Computed values

1. monoclinic NiRh2Te4 (Cm, No. 8): GGA-PBEsol D_calc 8.800 g cm⁻³, mean nearest-neighbor separation 2.600 angstrom, unit-cell edge length a 12.59 angstrom, cell length b 3.992 angstrom, c 6.732 angstrom, β (conventional cell) 120.2 deg
2. CdHgZr2S6 (R32): GGA-PBEsol transverse wave speed cT in a polycrystalline solid 2.246 km s⁻¹, elastic Debye temperature θD 268.6 K
3. PtCuAl4 (R-3m): AM05 DOS within ~0.4 eV of EF 0.349 states/eV per atom
4. NaZnSb, (100) film, about 9 Å thick, with Hg for the outermost Zn: GGA-PBE electron work function 3.39 eV